Simulation summary

AuBiO2 in P63/mmc, #194 / GGA-PBEsol (remark: without LO-TO splitting) / highest zone-center phonon frequency 634 cm-1
C48H20Cl4 in P-1, #2, P = 4 GPa / r²SCAN+D3(BJ) (remark: without LO-TO splitting) / highest zone-center phonon frequency 3327 cm-1
Cd6S4SeTe in Cm, #8 / PET-OMat-S (machine-learned potential) (remark: without LO-TO splitting) / highest zone-center phonon frequency 271 cm-1
Cd2SeTe in P-4m2, +3% uniaxial strain along [100], other dimensions held / r²SCAN (remark: without LO-TO splitting) / highest zone-center phonon frequency 157 cm-1
Ir4Rh2NiAl7 in C2/m / PET-OMat-S (machine-learned potential) (remark: without LO-TO splitting) / highest zone-center phonon frequency 366 cm-1
Al4SnSiS2 in I-4, #82 / PET-OMat-S (machine-learned potential) (remark: without LO-TO splitting) / highest zone-center phonon frequency 416 cm-1
ScAuTe2 in R-3m, #166 / GGA-PBEsol (remark: without LO-TO splitting) / highest zone-center phonon frequency 194 cm-1
Ba3Ga2Ge2 in Immm, #71 / r²SCAN (remark: without LO-TO splitting) / highest zone-center phonon frequency 236 cm-1
C4H7I2NSe2 in Cc, #9 / r²SCAN (remark: without LO-TO splitting) / highest zone-center phonon frequency 3170 cm-1
SrCd2As2 in P-3m1, #164, +1.6% [0001] uniaxial strain, lateral dimensions fixed / LDA (remark: without LO-TO splitting) / highest zone-center phonon frequency 179 cm-1
NaInSe2 in R-3m, #166, at the lattice parameters of NaInS2 / GGA-PBEsol (remark: without LO-TO splitting) / highest zone-center phonon frequency 231 cm-1
Hf2Co2Pt in P4/mbm / GGA-PBEsol (remark: without LO-TO splitting) / highest zone-center phonon frequency 272 cm-1
Nb3Ru4Ni in I4/mmm, #139 / PET-OMat-S (machine-learned potential) (remark: without LO-TO splitting) / highest zone-center phonon frequency 242 cm-1
B1 TaC / SevenNet-l3i5 (machine-learned potential) (remark: without LO-TO splitting) / highest zone-center phonon frequency 495 cm-1
Fe3CoPtNi7 in Pmmm, #47 / GGA-PBEsol (remark: without LO-TO splitting) / highest zone-center phonon frequency 282 cm-1
Au2Pb3 in P63/mmc / r²SCAN (remark: without LO-TO splitting) / highest zone-center phonon frequency 101 cm-1
Pd4Ag2MgZn in P4/mmm, #123 / HSE (remark: without LO-TO splitting) / highest zone-center phonon frequency 292 cm-1
BaZnPb6 in P4/mmm, #123 / PET-MAD-S 1.6 (machine-learned potential) (remark: without LO-TO splitting) / highest zone-center phonon frequency 97 cm-1
PbZnS2 in P4/mmm / MACE-MPA-0 (machine-learned potential) (remark: without LO-TO splitting) / highest zone-center phonon frequency 216 cm-1
BeAg2TiTe4 in Ama2, #40 / PET-MAD-S 1.6 (machine-learned potential) (remark: without LO-TO splitting) / highest zone-center phonon frequency 404 cm-1
KIrS2 in P63/mmc, #194 / HSE (remark: without LO-TO splitting) / highest zone-center phonon frequency 356 cm-1
MgAl2Te4 in Ama2 / GGA-PBEsol (remark: without LO-TO splitting) / highest zone-center phonon frequency 341 cm-1
Co4PdNi in Cm, #8 / MACE-MPA-0 (machine-learned potential) (remark: without LO-TO splitting) / highest zone-center phonon frequency 245 cm-1
NaSeO4 in P-1, #2 / MACE-MPA-0 (machine-learned potential) (remark: without LO-TO splitting) / highest zone-center phonon frequency 836 cm-1